r²SCAN+D3(BJ)-ATM predicts that Nb2SeS (P-6m2) (on the lattice of V2SeS) has a N(E) within ~0.2 eV of E<sub>F</sub> of 0.536 states/eV per atom and a mean Fermi velocity ⟨v<sub>F</sub>⟩ of 5.665 10⁵ m/s.

LAK predicts that B2 AlIr (remark: doubtful) has a N(E) within ~0.2 eV of E<sub>F</sub> of 0.219 states/eV per atom.

GGA-PBEsol predicts that Ag<sub>2</sub>CdPb (F-43m, #216) has a N(E) within ~0.2 eV of E<sub>F</sub> of 0.346 states/eV per atom and a mean Fermi velocity ⟨v<sub>F</sub>⟩ of 10.76 10⁵ m/s.

PW91 predicts that HfWN2 (P4/mmm) has a N(E) within ~0.2 eV of E<sub>F</sub> of 0.508 states/eV per atom and a mean Fermi velocity ⟨v<sub>F</sub>⟩ of 6.082 10⁵ m/s.

GGA-PBE predicts that SnZnSe2 (R-3m) has a N(E) within ~0.2 eV of E<sub>F</sub> of 0.148 states/eV per atom.

GGA-PBE gives fcc rhodium metal a N(E) within ~0.2 eV of E<sub>F</sub> of 1.382 states/eV per atom, a mean Fermi velocity ⟨v<sub>F</sub>⟩ of 5.811 10⁵ m/s, an isotropic shear modulus μ (Hill approximation) of 147.9 GPa, a modulus of elasticity (Hill average) of 371.2 GPa, an elastic stiffness coefficient c<sub>11</sub> of 401.4 GPa and an elastic stiffness coefficient c<sub>12</sub> of 178.6 GPa. Experimentally, Rh (Fm-3m) has a shear modulus of 147.1 GPa (fcc), a Young's modulus of 372 GPa (fcc), a C11 of 413 GPa (fcc, 300 K) and a C12 of 194 GPa (single crystal).

GGA-PBE predicts that HgNb<sub>6</sub>Sn (Pm-3, #200) (remark: doubtful: the k-mesh, or the interpolation on it, may be too coarse) has a N(E) within ~0.2 eV of E<sub>F</sub> of 1.536 states/eV per atom.

GGA-PBEsol predicts that Ag<sub>3</sub>Cd (P6<sub>3</sub>/mmc, #194) has a N(E) within ~0.2 eV of E<sub>F</sub> of 0.226 states/eV per atom.

GGA-PBE gives Mn6SnBi (P-6m2) a N(E) within ~0.2 eV of E<sub>F</sub> of 0.836 states/eV per atom, a spin polarization ratio near the Fermi energy of 5.16 % and a maximum local spin moment of 1.760 Bohr magnetons.

GGA-PBEsol gives copper monoselenide (Fm-3m, #225) a N(E) within ~0.2 eV of E<sub>F</sub> of 0.491 states/eV per atom, a mean Fermi velocity ⟨v<sub>F</sub>⟩ of 8.582 10⁵ m/s, an isotropic shear modulus μ (Hill approximation) of 36.12 GPa, a modulus of elasticity (Hill average) of 97.29 GPa, an elastic stiffness coefficient c<sub>11</sub> of 200.6 GPa and an elastic stiffness coefficient c<sub>12</sub> of 58.44 GPa.

RPBE predicts that Ni<sub>2</sub>PdSi<sub>6</sub> (I4/mmm, #139) (external pressure of 4.5 GPa) has a N(E) within ~0.2 eV of E<sub>F</sub> of 0.303 states/eV per atom.

r²SCAN+SOC predicts that SiTh<sub>2</sub> (I4/mcm, #140) has a N(E) within ~0.2 eV of E<sub>F</sub> of 0.662 states/eV per atom.

LAK gives BiNaNbO<sub>6</sub>Sn (F-43m, #216) a N(E) within ~0.2 eV of E<sub>F</sub> of 0.161 states/eV per atom.

GGA-PBEsol predicts that Ni<sub>3</sub>PdSi<sub>4</sub> (Pm, #6) (uniaxial [001] strain of +1.2%) has a N(E) within ~0.2 eV of E<sub>F</sub> of 0.304 states/eV per atom, an E(ε) − E(0) of 0.553 meV atom⁻¹ and a σ (uniaxial, tension positive) of 1.478 GPa.

optB88-vdW predicts that Si4GeC2Sn (Pm) (+3% biaxial strain in the (100) plane) has a N(E) within ~0.2 eV of E<sub>F</sub> of 0.164 states/eV per atom, an E(ε) − E(0) of 19.04 meV atom⁻¹ and a ⟨σ<sub>∥</sub>⟩ (tension positive) of 5.704 GPa.

r²SCAN gives CGaN<sub>2</sub> (P6<sub>3</sub>/mmc, #194) a N(E) within ~0.2 eV of E<sub>F</sub> of 0.149 states/eV per atom.

RPBE predicts that Pt2Ni2SiGe3 (Pm) (+1.2% uniaxial strain along [010]) has a N(E) within ~0.2 eV of E<sub>F</sub> of 0.323 states/eV per atom.

WC predicts that calcium ruthenium trioxide (I4/mcm, #140) has a N(E) within ~0.2 eV of E<sub>F</sub> of 0.734 states/eV per atom, a spin polarization ratio near the Fermi energy of -27.81 % and a maximum local spin moment of 0.248 Bohr magnetons.

GGA-PBE predicts that CrMnO4 (Cmmm) (-0.75% uniaxial strain along [100]) has a N(E) within ~0.2 eV of E<sub>F</sub> of 0.293 states/eV per atom, a spin polarization ratio near the Fermi energy of -68.22 % and a maximum local spin moment of 2.391 Bohr magnetons.

GGA-PBEsol predicts that IrMoSi (F-43m, #216) has a N(E) within ~0.2 eV of E<sub>F</sub> of 0.720 states/eV per atom, a mean Fermi velocity ⟨v<sub>F</sub>⟩ of 3.893 10⁵ m/s, an isotropic shear modulus μ (Hill approximation) of 70.38 GPa, a modulus of elasticity (Hill average) of 192.1 GPa, an elastic stiffness coefficient c<sub>11</sub> of 306.9 GPa and an elastic stiffness coefficient c<sub>12</sub> of 202.2 GPa.

AM05 predicts that La2FeScO6 (P4/mmm) (at 5 GPa) has a N(E) within ~0.2 eV of E<sub>F</sub> of 0.372 states/eV per atom and a spin polarization ratio near the Fermi energy of -76.28 %.

GGA-PBEsol predicts that BaGdSi<sub>4</sub> (Immm, #71) (biaxially strained by +1% in the (010) plane) has a N(E) within ~0.2 eV of E<sub>F</sub> of 0.521 states/eV per atom, a spin polarization ratio near the Fermi energy of -20.15 %, a maximum local spin moment of 6.742 Bohr magnetons, an E(ε) − E(0) of 1.833 meV atom⁻¹ and a ⟨σ<sub>∥</sub>⟩ (tension positive) of 1.340 GPa.

r²SCAN gives C<sub>2</sub>NbTa (P4/mmm, #123) a N(E) within ~0.2 eV of E<sub>F</sub> of 0.325 states/eV per atom and a mean Fermi velocity ⟨v<sub>F</sub>⟩ of 8.837 10⁵ m/s.

LDA gives Ge<sub>2</sub>Ni<sub>3</sub>PdSi<sub>2</sub> (Pm, #6) (biaxially strained by +2.4% in the (100) plane) a N(E) within ~0.2 eV of E<sub>F</sub> of 0.315 states/eV per atom and a ⟨σ<sub>∥</sub>⟩ (tension positive) of 4.880 GPa.